DFT results

ωB97X-D3(BJ) gives the gas-phase insertion RhH(CO)4 + SiHCl → Rh(SiH2Cl)(CO)4 a Rh Hirshfeld charge (product) of 0.14 e and a Si Hirshfeld charge (product) of 0.17 e.
ωB97X-D3(BJ) predicts that the homogeneous gas reaction in which RhCl3 oxidatively adds PH3 to afford RhH(PH2)Cl3 (remark: a ground state's spin is unsure; a species has a lower, rearranged form; the bond is only partly broken in the product) has a Rh Hirshfeld charge (product) of 0.44 e.
ωB97X-D3(BJ) predicts that the gas-phase oxidative addition Rh(Me-amd)(CO) + CH4 → RhH(Me-amd)(CH3)(CO) (Me-amd: N,N'-dimethylacetamidinate) has a Rh Hirshfeld charge (product) of 0.41 e.